| formula | space group | case | theory | remark | calculated band gap [eV] | experiment |
|---|---|---|---|---|---|---|
| ordered Sr$_{0.25}$Ca$_{0.75}$Mg | #123 | - | HSE06 hybrid DFT | - | 0.00 | - |
| Ni$_3$GeSe$_2$ | #194 | - | r2SCAN+D3(BJ) | - | 0.00 | - |
| Al$_8$Ru$_5$CoPt$_2$ | #139 | biaxial ε$_∥$ = -2%, (100) plane | vdW-DF2 | - | 0.00 | - |
| AgPdSr$_2$ | #123 | - | HSE06 hybrid DFT | - | 0.00 | - |
| ordered TiS$_{0.5}$Se$_{1.5}$ | #25 | - | HSE06 hybrid DFT | doubtful | 0.24 | - |
| SnSi3Sb4S4 | P1 | - | M06-HF | - | 5.00 | - |
| ZnHg$_2$MgTe$_4$ | #25 | - | HSE06 hybrid DFT | - | 1.12 | - |
| ordered Y$_2$Te$_{0.75}$Se$_{0.25}$ | #38 | - | HISS | - | 0.00 | - |
| AgMoSr$_2$O$_6$ | #12 | - | optB88-vdW | doubtful: it relaxed to a cell whose proportions differ from the given one's by over 8% | 0.00 | - |
| Al$_3$Co$_3$NbTi | #25 | - | DFT (PBEsol) | - | 0.00 | - |
| α-ferric oxide | - | - | M06-SX | - | 3.17 | band gap = 2.2 eV (hematite) |
| SnTe$_3$ | #63 | - | BEEF-vdW | - | 0.00 | - |
| Ti$_2$YN$_3$ | #139 | +2% biaxial strain parallel to (001), zero out-of-plane strain | DFT (PBEsol) | - | 0.00 | - |
| W2SSeTe2 | P3m1 | - | r2SCAN0 | - | 1.63 | - |
| NiCoPt | #156 | - | HSE06 hybrid DFT | - | 0.00 | - |
| TiTa$_2$Ge$_3$C$_6$ | #156 | - | WC | - | 0.00 | - |